{"compound": "Al₃Ni₂IrY₃(101̄0) surface", "space_group": "P6̄2m, #189", "system": "18.1 Å film", "method": "PET-OMat-S (machine-learned potential)", "surface energy [J/m2]": 1.3}
{"compound": "Zn₃YMg₃", "space_group": "P6₃/m, #176", "system": "neutral magnesium-on-yttrium antisite defect (Mg_Y), 28-atom cell", "method": "DFT-r2SCAN", "density of states within about 0.4 eV of the Fermi level [states/eV per atom]": 0.379}
{"compound": "ZnCu₂SiSTe₃", "space_group": "Cm, #8", "system": "mercury-on-zinc substitution (Hg_Zn), 1 in 4", "method": "DFT-PBEsol", "calculated gap between filled and empty levels [eV]": 0.165}
{"compound": "hexagonal Gd2O3", "space_group": "P-3m1", "system": "Na substituting for Gd, 16.7% Na", "method": "DFT-PBEsol", "lattice constant a [Å]": 3.712, "lattice constant c [Å]": 5.768, "mean distance from the doped site to its 7 nearest neighbours [Å]": 2.519, "change in volume per atom [%]": -0.603}
{"compound": "Zr3GaN", "space_group": "Cmcm", "method": "DFT-HSE06", "remark": "doubtful: it includes the strain energy of another functional's geometry", "formation energy [eV/atom]": -1.2}
{"compound": "Cu₂LaP₂(100) surface", "space_group": "I4/mmm, #139", "system": "11.6 Å film", "method": "DFT-PBEsol", "work function [eV]": 4.1}
{"compound": "fluorite-type BaF₂(110) surface", "system": "4.3 Å film", "method": "LDA (VWN)", "remark": "doubtful: it includes the strain energy of another functional's geometry", "surface energy [J/m2]": 0.5, "expt.": "BaF2 (Fm-3m): surface energy 0.28 J/m² (single crystal, solid-vapour)"}
{"compound": "FeLiCs₂Cl₆", "system": "slab cut parallel to the (110) plane, about 14 Å thick, with Br for the outermost Cl", "method": "DFT-r2SCAN", "electron affinity [eV]": 5.8}
{"compound": "mcbirneyite (V₂Cu₃O₈)", "system": "carbon-on-oxygen substitution (C_O) (site 2 of 4), 1 in 16", "method": "DFT-PBEsol", "remark": "doubtful", "substitution energy [eV]": 3.6}
{"compound": "ordered K₀.₅Na₀.₅CuTe(112̄0) surface", "space_group": "P3̄m1, #164", "system": "11.0 Å film", "method": "DFT-PBEsol", "ionization potential [eV]": 4.1}
{"compound": "NaAuSe2", "space_group": "P21/c", "system": "(010) surface, 16.7 Å film", "method": "DFT-HSE06", "surface energy [J/m2]": 0.7}
{"compound": "Bi₂Mg₆N", "space_group": "Fm3̄m, #225", "system": "neutral vacancy on the magnesium sublattice (V_Mg), 36-atom cell, from the pure elements", "method": "DFT-PBEsol", "formation energy [eV]": -0.2}
{"compound": "W₅Ta₆Ti(001) surface", "space_group": "Immm, #71", "system": "20.5 Å film", "method": "DFT-PBEsol", "density of states within about 0.2 eV of the Fermi level [states/eV per atom]": 0.927}
{"compound": "Lu₄SrBa₂O₉", "space_group": "R32, #155", "method": "DFT-PBEsol", "volume [Å³/atom]": 16}
{"compound": "RhMg₂Ca", "space_group": "Pnma, #62", "system": "aluminum-on-magnesium substitution (Al_Mg), 1 in 16", "method": "HSE03", "density of states within about 0.4 eV of the Fermi level [states/eV per atom]": 0.426}
{"compound": "CaSb2O4", "space_group": "C2/m", "system": "sheet, 2 layers", "method": "DFT (LDA)", "electron affinity [eV]": 2.5}
{"compound": "Cu₂TlCsCl₄(100) surface", "space_group": "I222, #23", "system": "18.4 Å film", "method": "r²SCAN+D3(BJ)-ATM", "remark": "doubtful: it includes the strain energy of another functional's geometry", "surface energy [J/m2]": 0.2}
{"compound": "AlInScY", "space_group": "P4mm, #99", "system": "neutral scandium-on-yttrium antisite defect (Sc_Y), 32-atom cell, from the pure elements", "method": "PET-MAD-S 1.6 (machine-learned potential)", "formation energy [eV]": 0.2}
{"compound": "YScCu", "space_group": "P4/nmm", "system": "neutral Cu vacancy, 24-atom cell, from the pure elements", "method": "SCAN+rVV10", "remark": "doubtful: it includes the strain energy of another functional's geometry", "formation energy [eV]": 1.4}
{"compound": "GaRhLa", "space_group": "P4/nmm, #129", "method": "DFT-PBEsol", "density of states within about 0.2 eV of the Fermi level [states/eV per atom]": 0.751, "shear modulus (Hill average) [GPa]": 32.23, "Young's modulus (Hill average) [GPa]": 84.14, "elastic constant C11 [GPa]": 134.4, "elastic constant C12 [GPa]": 61.81, "elastic constant C13 [GPa]": 42.25}
{"compound": "ordered RuSi₀.₁₂₅Ge₀.₈₇₅", "space_group": "R3, #146", "method": "MACE-MPA-0 (machine-learned potential)", "formation energy [eV/atom]": -0.3}
{"compound": "Zn₄Au₅Hf", "space_group": "P4/mmm, #123", "method": "DFT-PBEsol", "formation energy [eV/atom]": -0.3}
{"compound": "Li₃Ba₃SbBi₂", "space_group": "P6̄2m, #189", "method": "DFT-r2SCAN", "shear modulus (Hill average) [GPa]": 16.21, "Young's modulus (Hill average) [GPa]": 40.90, "elastic constant C11 [GPa]": 40.09, "elastic constant C12 [GPa]": 19.53, "elastic constant C13 [GPa]": 20.45, "elastic constant C33 [GPa]": 61.32}
{"compound": "Sr2Ag4BiSb3", "space_group": "C222", "system": "Si substituting for Sb (4-fold site), 1 in 9", "method": "optB88-vdW", "density of states within about 0.4 eV of the Fermi level [states/eV per atom]": 0.269}